Crystal; System; Method; Remark; Energy relative to AcBbA BcCaB stacking [meV per unit cell]; Interlayer spacing between the facing atomic planes [Å]
bilayer of α-In2Se3 (fourfold side down) on α-In2Se3 (fourfold side up) in AcBbA AbBcA stacking; -1% in-plane biaxial strain, sites labeled bottom to top, uppercase for anions and lowercase for cations; LDA; "not checked against measurements; a layer's own planes slip at some shifts, so it may keep its form only by symmetry"; 79.78; 3.737